Calculated properties

low-density a-InGaZnO₄ model with ρ = 4.75 g·cm⁻³, O atom (bonded to 1 In and 2 Zn; 3.10 Å from the defect) at interstitial H (charge +1; as a hydroxyl; nearest metals In at 2.6 Å, In at 2.7 Å, Zn at 3.0 Å, Zn at 3.6 Å and Zn at 3.8 Å) by LAK on r2SCAN geometries (remark: such values missed their lab check; a learned potential made the glass) => quadrupole coupling C_Q of ¹⁷O 4.55 MHz